am-SiO₂ with a surface OH concentration of 4.1 per nm², O atom (in C12H28HfO4; bonded to C and Hf; O-C 1.41 Å, O-Hf 1.94 Å) of reacted Hf(OiPr)4 (split into C9H21HfO3 (on O) and C3H7O (on Si)), surface coverage 0.34 nm⁻² by r²SCAN ΔSCF on r²SCAN+rVV10 geometries (remark: its lab check passed, but had no case like this; one small patch, and a learned potential made the glass; the surface is metastable, as it has a lower form; other products may be lower) => binding energy E_b of the oxygen 1s level with respect to the vacuum level of the surface without adsorbates (calibrated to one measured line) 535.71 eV, ΔE_B(O 1s) relative to the substrate line -2.49 eV, O 1s core-level shift excluding final-state screening, relative to the same line of the substrate -1.84 eV, final-state contribution to the O 1s core-level shift relative to the substrate peak -0.65 eV
amorphous In-Ga-Zn-O (In:Ga:Zn = 1:2:1), O atom (bonded to 2 In and 2 Zn at 1.90 to 2.22 Å), melt-quench model no. 5, without defects by HSE06 on r²SCAN geometries (remark: such values missed their lab check; a learned potential made the glass; the sign means little, as η is near 1) => NQCC C_Q for ¹⁷O -1.36 MHz
AlMo₃ (space group Pm3̄n), platinum at the molybdenum position (Pt_Mo) by PBEsol on r²SCAN geometries (remark: not checked against measurements) => solution energy of Pt relative to bulk Pt and bulk Mo 0.34 eV
InGaZnO₄ (space group R3m) doped with 1.4×10²¹ cm⁻³ B on 11.1% of the Zn sites, ordered uncharged dopants of point symmetry m, crystal with separate gallium and zinc layers, r2SCAN-optimized lattice of the undoped material, spin-orbit effects ignored by HSE06 on r²SCAN geometries (remark: this method missed its lab check; another form is close in energy, and other methods may prefer it) => Fermi level with the valence band maximum set to zero 4.187 eV, doping-induced increase in optical bandgap 1.205 eV, optical effective mass of electrons m*_opt 0.453 m_e, bare free-carrier plasmon energy 2.04 eV
amorphous In-Ga-Zn-O (In:Ga:Zn = 4:1:1), O atom (bonded to 2 Ga and 1 Zn; to 2 Ga and 2 Zn without the defect; 3.73 Å from the defect) at interstitial H (charge -1; as H on metal; nearest metals In at 1.8 Å, In at 2.1 Å, Zn at 3.0 Å, In at 3.1 Å and In at 3.4 Å) by HSE06 on r²SCAN geometries (remark: such values missed their lab check; a learned potential made the glass; usually not the lowest form at this charge) => NQCC C_Q for ¹⁷O -4.60 MHz
aqueous conversion of [Ba(HO2)(OH)(H2O)6] (distorted square antiprismatic, singlet, ligand bound by 1 OH, protonated at coordinated O) to [Ba(HO2)(OH)(H2O)5] (dodecahedral, singlet, ligand bound by 1 O and 1 OH, protonated at coordinated O), balanced by liquid water; ligand, in any protonation state: peroxide by LC-ωPBE-D3(BJ)/SMD//B3LYP-D4 with no outer waters (remark: not checked against measurements) => standard Gibbs energy difference (products − reactants) at 25 °C -13.5 kJ/mol
cadmium selenide (space group P6₃mc), interstitial copper atom at an I₂-type stacking fault on (0001), charge state +1, relative to its most stable bulk site on the lower-energy side of the polar fault by PBEsol on rescaled r²SCAN geometries (VASP) (remark: not checked against measurements; uncertain by about 0.01 eV from the potential step across the fault) => E_site (1.6 Å from the fault midplane toward the anion face, neighbors: 3 Se) 0.000 eV
Hf_Ge-doped rutile-type GeO₂ (P42/mnm) at 4.17% Ge-site occupancy (1.5×10^21 cm^-3), periodic array of neutral dopants, at the undoped r2SCAN lattice, site symmetry mmm by r²SCAN (remark: not checked against measurements) => mean nearest-neighbour distance of hafnium 2.017 angstrom, minimum nearest-neighbor bond length d_min of Hf 2.016 angstrom, longest Hf nearest-neighbor bond length 2.020 angstrom, shift of Hf away from its nominal lattice site 0.00 angstrom, mean nearest-neighbour distance at the substitution site in the pristine host 1.888 angstrom
bilayer of α-In2Se3-type Al2Se3 (fourfold side up) on α-In2Se3-type Al2Se3 (fourfold side down) sliding from AbBcA BcAaB to AbBcA CaBbC stacking, stacking written from the bottom layer up, anion sites capitalized by r²SCAN+rVV10 (remark: not checked against measurements; a change to the β form may be easier than sliding) => sliding barrier (out of AbBcA BcAaB stacking) 16.76 meV per unit cell, sliding barrier per area (out of AbBcA BcAaB stacking) 1.378 meV/Å², sliding barrier (out of AbBcA CaBbC stacking) 10.70 meV per unit cell
amorphous In-Ga-O with In:Ga = 2:1, O atom (bonded to 1 In and 2 Ga at 1.88 to 2.11 Å), melt-quench model no. 3, without defects by r²SCAN (remark: such values missed their lab check; a learned potential made the glass) => NQCC C_Q for ¹⁷O 4.54 MHz, quadrupolar asymmetry parameter η_Q 0.31
MoO2I2 adsorbed on Mo(321) precovered with 10.8 H per nm², 1.11 nm² cell by rev-vdW-DF2 (remark: this method missed its lab check on clean surfaces; the layer rearranges into a higher form than its reference, and a lower one may exist; it may split as it lands) => E_ads (negative if bound) -5.30 eV, change in adsorption energy relative to the clean surface (positive = weaker binding) 1.76 eV
amorphous In-Zn oxide (In:Zn = 2:1), O atom (of a hydroxyl; neighbours In at 2.27 Å (which has 6 O), In at 2.31 Å (4 O), In at 2.32 Å (6 O); H at 0.983 Å; 0.98 Å from the defect) at interstitial H (charge -1; as a hydroxyl; nearest metals Zn at 2.4 Å, In at 2.6 Å, In at 2.7 Å, Zn at 2.8 Å and In at 2.9 Å) by HSE06 ΔSCF on r²SCAN geometries (remark: a learned potential made the glass; it may ionize in a larger cell; metals trap two of the electrons, and in HSE06 such forms are almost never as stable as charge +1; includes a lasting rearrangement of the glass; without the cell's charged background, about 0.2 eV higher per unit of positive charge) => ΔBE(O 1s) relative to the O mean in the defect-free film 1.24 eV
Si₃Ge:Zn (P-4m2, [Zn] = 7.5×10²⁰ cm⁻³, 2.08% of Si sites), ordered alloy host, neutral periodic dopants, site surrounded by 2 Si and 2 Ge, undoped r2SCAN lattice kept, Wyckoff site symmetry mm2, no SOC by HSE06 on r²SCAN geometries (remark: this method missed its lab check; another form is close in energy, and other methods may prefer it) => calculated doped-minus-undoped band gap difference using the host-like band edges -0.234 eV
a-Hf₂Si₂O₅N₂, one Ar atom by r²SCAN+rVV10 (remark: not checked against measurements; a learned potential made the glass; in some cells what the saddle joins is unconfirmed, or the top is approximate, as no saddle converged, or the energy may include a settling of the glass) => median migration energy E_m of 5 model cells (deepest site to the peak of the lowest-barrier path across the glass) 3.22 eV, migration energy E_m including zero-point energy (highest point of the easiest path across the glass, relative to the most stable site, 5-cell median) 3.23 eV
the reaction H2O* → OH* + H* on Ru(10-15) precovered with 1.8 acac per nm², 1.69 nm² cell, acac: acetylacetonate by harmonic transition-state theory on rev-vdW-DF2 (remark: this method missed its lab check on clean surfaces' barriers) => common logarithm of the rate constant of the back reaction in s⁻¹ per site, at 300 °C and unit coverages 0.0
amorphous In-Zn-O with In:Zn = 1:5, O atom (bonded to 2 In and 2 Zn at 2.07 to 2.40 Å), melt-quench model no. 5, without defects by r²SCAN (remark: such values missed their lab check; a learned potential made the glass) => NQCC C_Q for ¹⁷O 4.25 MHz, quadrupolar asymmetry parameter η_Q 0.51
Cu-for-Si substitution at the CSL interface of tetragonal WSi₂(110) and WC-type TaN(0001) (Ta-terminated), substituting for Si 1.0 Å from the interface plane, one solute atom per 0.71 nm², matched at 4:9 surface cells, rotated by 0.2°, TaN strained by 3.1% and 2.3% by r²SCAN (remark: not checked against measurements; an idealized interface, with no sites tried inside the TaN) => segregation energy E_seg (zero: solute substituting in bulk WSi₂, negative: bound) -0.64 eV
interstitial Fe in amorphous HfO₂, +1 charge state, Fermi level at the middle of the gap, averaged over supercells using the most stable site in each by DD-PBE0 on r²SCAN geometries (remark: not checked against measurements; a learned potential made the glass; the glass settled further in some cells) => incorporation energy relative to an isolated Fe atom -2.96 eV
aluminum nitride, gold in an interstitial position (Auᵢ), charge state +1 by HSE06 (partly with r²SCAN force constants) + T-matrix (remark: not checked against measurements; the defect's scattering is probably a little low; a charged defect's resonance can depend on the cell's size; rough, as an atom is too loosely held to be harmonic) => minimum resonant phonon-scattering frequency, sharp or broad, from the phase shifts δ(ω) 0.76 THz
hydroxylated monoclinic HfO₂(1̄11) with 2.3 terminal and 2.3 bridging OH/nm², reaction O-H* + O-Zr(OH)3* → (O)2Zr(OH)2* + H2O (condensation; following O-H* + ZrCl4 → O-ZrCl3* + HCl and then O-ZrCl3* + H2O → O-ZrCl2(OH)* + HCl and then O-ZrCl2(OH)* + H2O → O-ZrCl(OH)2* + HCl and then O-ZrCl(OH)2* + H2O → O-Zr(OH)3* + HCl; the grafted Zr is bonded to two O and one OH of the surface), 1.31 nm² supercell by transition-state theory on HSE06-D3(BJ)//r²SCAN+rVV10 (remark: not checked against measurements; the products lie above the transition state) => log10 k (k in s⁻¹) at 100 °C 0.2, log10 k (k in s⁻¹) at 200 °C 2.6, log10 k (k in s⁻¹) at 300 °C 4.1, log10 k (k in s⁻¹) at 400 °C 5.2
pristine GaN (101̄0) facet, surface N atom (bonded to 3 Ga, and to C of the adsorbate; level with the adsorbate-free surface's top heavy atom) beside intact adsorbed acetylacetone (enol), surface coverage 1.01 nm⁻² by r²SCAN+rVV10 (remark: at best metastable, as a reacted form is lower) => smallest bonded N–Ga distance 1.95 angstrom, largest bonded N–Ga distance 1.97 angstrom, interatomic distance of the N-C bond (substrate to adsorbate) 1.55 angstrom
Pd adatom on θ-TaN(0001) with 1 ML NH at the next N sites by rev-vdW-DF2 (remark: an idealized termination) => nearest-neighbour distance to H at the preferred adsorption site 2.15 angstrom, h_ad at the global-minimum site (zero at the clean surface's outermost atom) 0.71 angstrom, Bader charge at the lowest-energy site 0.05 e, size of the adatom's Hirshfeld spin moment at its lowest-energy binding site 0.00 μ_B
Si vacancy with added 3 H near the interface of pseudomorphic Si0.5Ge0.5 on Si(001), 3.4 Å deep in Si, measured from interface 1 by HSE (remark: one site in one model; this method missed its lab check) => Fermi-contact term A_iso for Si-29, atom of highest spin density, q = 0 -280.6 MHz
amorphous Al₂O₃ (bare surface), etch step *AlCl2 + HCl(g) → *AlCl2-Cl + H (on 1 O) (HCl splitting its H-Cl bond; once the site has reacted with 2 HCl), at a site with one Al that starts bonded to O at 1.84, O at 1.87, O at 1.90, Cl at 2.12 and Cl at 2.39 Å, 1.11 nm² cell by r²SCAN+rVV10 (remark: one patch of a glass that a learned potential made) => Al-Cl distance at the transition state (a bond that the reaction forms) 3.05 Å, scissile Cl–H bond length in the transition structure 1.37 angstrom